1. intermetallic Pt3Hg2Zn2 (C2/m, No. 12): DFT-LDA magnetic moment per atom 0.00 μB per atom
2. ThAgAsO (P4/nmm, No. 129): r2SCANh formation energy -2.09 eV atom⁻¹
3. Cu5InSi2Se8(131) (C2, No. 5): r²SCAN (remark: may be polar) surface energy γ 0.37 J m-2
4. sodium erbium iridium sulfide (Na3Er2IrS6) (C2/m, No. 12), (131) face: r²SCAN (remark: 4f levels left out) valence band maximum below the vacuum level 4.51 eV
5. intermetallic Ac2Al9 (I4/mmm, No. 139): r²SCAN Fermi velocity (RMS average) 5.08 10⁵ m/s, ħω_p,a 4.17 eV, b-axis plasma frequency 4.17 eV, ħω_p,c 2.43 eV
6. Zn11SnTe8Se4 (P1): r²SCAN high-frequency dielectric constant ε∞ (r2SCAN) 8.16
7. AgBO2 (P2_1/c, No. 14): HSE theoretical smallest valence-to-conduction band separation at the same k-point 3.11 eV
8. titanium tungsten carbide (Ti7WC8) (Fm-3m, No. 225), (100) face, slab: large: RPBE hydrogen adsorption energy calculated with the RPBE functional -0.23 eV
9. barium iron oxide (Ba2Fe2O5) (P2_1, No. 4): r2SCAN+U density 5.65 g/cc, decomposition energy (negative if stable) 27 meV atom⁻¹
10. potassium iron cobalt arsenide (K3Fe2Co10As36) (P1, No. 1): r²SCAN atomic volume 16.8 Å³ per atom
11. ScHfAu2 (Fm-3m): r²SCAN atomic volume 19.4 Å³ per atom
12. tungsten iridium platinum carbide (W8Ir2PtC7) (P-6m2, No. 187): r²SCAN density 17.14 g/cc, cohesive energy per atom 7.76 eV atom⁻¹, D(EF) 0.26 per eV per atom
13. lanthanum tantalum carbide (LaTaC2) (R-3m, No. 166), (11-23) face: r2SCAN+rVV10 surface energy γ 1.17 J m-2
14. platinum indium germanide (Pt4In3Ge4) (R-3m, No. 166): DFT-LDA atomic volume 18.6 Å³ per atom
15. NaNO3 (R-3, No. 148): HSE theoretical energy gap 4.54 eV
16. copper gallium oxide (Cu2Ga4O7) (C2/m, No. 12): r2SCAN+U+rVV10 atomic volume 10.8 Å³ per atom
17. manganese titanium oxide (MnTi2O6) (Pbcn, No. 60): r2SCAN+U bulk modulus B0 230 GPa
18. cobalt platinum nitride (Co2Pt2N) (I4/mmm, No. 139), double counting: fixed, kelvin: 600: r2SCAN+DMFT at 600 K with a fixed double counting magnetic-ion PDOS normalized to the total DOS at the poorer DMFT gap edge (0 when the gap is absent or determined by a wide band) 0.00 %
19. barium yttrium oxide (BaYO2) (R-3m, No. 166), (0001) face: r2SCAN+rVV10 work function 2.92 eV
20. magnesium titanium carbide (Mg2Ti2C) (P-3m1, No. 164), (0001) face: r²SCAN surface energy γ 0.98 J m-2
21. yttrium iron boride (YFeB2) (Pnma, No. 62), (112) face: r²SCAN surface energy γ 1.94 J m-2
22. intermetallic Rh2GaAl(331) (Fm-3m, No. 225): r²SCAN surface energy γ 1.91 J m-2
23. NiPd3Au2Al3 (I4mm): r²SCAN density 10.88 g/cc, decomposition energy (negative if stable) 23 meV atom⁻¹, cohesive energy per atom 4.46 eV atom⁻¹, D(EF) 0.35 per eV per atom
24. BaMn3Co8Sn3As2 (P4/mmm, No. 123): r²SCAN (remark: the magnetic order is undecided) magnetic moment per atom 0.00 μB per atom